Computed values

Within r²SCAN, a bismuth-on-sulfur substitution (Bi_S) (next to 3 Cr and 1 Ni) in Cr4NiGaS8 (I-4m2) (1 out of 16) (remark: doubtful: it includes the strain energy of another functional's geometry) is found to have an energy of substitution of 2.82 eV. Within GGA-PBEsol, an aluminum-on-indium substitution (Al_In) in CaLa2InO (P2/m) (1 out of 6) is found to have an electronic DOS in a window of about ±0.4 eV centered on the Fermi energy of 0.578 states/eV per atom. the Sc2GeTe (11-20) surface (P63/mmc) (t_film = 4.0 Å) was studied in HSE (remark: doubtful: this k-mesh is coarse for a metal), where its CBM depth below vacuum equals 4.18 eV. Within r²SCAN, the La3Pd2CuAl3 (10-10) surface (P-62m) (t_film = 18.8 Å) is found to have an average nearest-neighbor distance of 2.805 Å, a z_max − z_min of the slab's atomic positions of 17.79 Å and a minimum atomic pair distance r_min of 2.621 Å. A neutral Sc-on-Zn antisite (next to 3 Ca, 1 Mg, 4 Sc and 6 Zn) in CaMgSc2Zn4 (R-3m) (32-atom cell) was studied in MS-PBEl, where its electronic DOS in a window of about ±0.4 eV centered on the Fermi energy equals 0.602 states/eV per atom. A neutral palladium vacancy (V_Pd) in Ba3Pd4Au4 (I-42m) (33-atom host supercell) was studied in r²SCAN (remark: doubtful: the average over energy may be far from the value at the Fermi level itself, and can even change the other way), where its electronic DOS in a window of about ±0.4 eV centered on the Fermi energy equals 0.200 states/eV per atom. A neutral sulfur antisite on the copper site (S_Cu) in Cu2Cr3SbS8 (R-3m) (28-atom host supercell) was studied in r2SCAN+rVV10, where its electronic DOS in a window of about ±0.4 eV centered on the Fermi energy equals 0.256 states/eV per atom, its degree of spin polarisation around E_F equals 19.12 %, its net magnetic moment of the simulation cell (spin only) equals 15.98 μ_B and its largest atomic spin magnetic moment equals 2.786 μ_B. Within r²SCAN, Pb3Sn3S4TeSe (Cm) (remark: doubtful: it includes the strain energy of another functional's geometry) is found to have a formation energy of -0.49 eV/atom.